Calculated properties

HSE06 gives a C dangling bond (backed by three C, a C on a Si site of the top layer) with N in place of the C near the interface of SiO2 on the polar faces of 4H-SiC (model 4) (1.1 Å into the 4H-SiC from interface 1, the Si face, (0001), of 4H-SiC against SiO2) (remark: one site in one model; one charge is only metastable; this method missed its lab check) a Fermi level above the 4H-SiC VBM at which charge states +2 and +1 have equal formation energy of -0.38 eV, a Fermi level above the 4H-SiC VBM at which charge states 0 and -1 have equal formation energy of 3.35 eV and a Fermi level above the 4H-SiC VBM at which charge states -1 and -2 have equal formation energy of 3.44 eV.